DFT results

formula; case; method; result
yttrium-doped wurtzite AlN (41.7% of cation sites); zero external stress, random alloy modelled by one Al₂₈Y₂₀N₄₈ SQS; r2SCAN+rVV10; "ECN(Al) 3.9; average first-shell bond length of Al 1.929 angstrom; ECN(Y) 4.0; average first-shell bond length of Y 2.233 angstrom; ECN(N) 3.4; average first-shell bond length of N 1.995 angstrom"
aluminum-doped Hf₀.₇₅Zr₀.₂₅O₂, monoclinic P21/c polymorph, 12.5% cation-site substitution, 3.12% of O sites vacant as compensation; zero external stress, random alloy modelled by one Hf₂₁Zr₇Al₄O₆₂ SQS; r2SCAN+rVV10; "ECN(Al) 5.2; average first-shell bond length of Al 1.902 angstrom; ECN(Hf) 6.3; average first-shell bond length of Hf 2.105 angstrom; ECN(Zr) 6.4; average first-shell bond length of Zr 2.127 angstrom"
AlN in the flat-layer P6_3/mmc-type hexagonal structure (planarity imposed), 33.3% of cation sites occupied by Ga; zero external stress, random alloy modelled by one Al₃₂Ga₁₆N₄₈ SQS; r2SCAN+rVV10; "ECN(Al) 4.4; average first-shell bond length of Al 1.941 angstrom; ECN(Ga) 4.3; average first-shell bond length of Ga 1.976 angstrom; ECN(N) 4.3; average first-shell bond length of N 1.952 angstrom"
lanthanum-doped wurtzite AlN (33.3% of cation sites); (0001) film, 0% epitaxial strain, one Al₃₂La₁₆N₄₈ SQS supercell; r2SCAN+rVV10; "ECN(Al) 3.9; average first-shell bond length of Al 1.930 angstrom; ECN(La) 4.0; average first-shell bond length of La 2.372 angstrom; ECN(N) 3.0; average first-shell bond length of N 1.955 angstrom"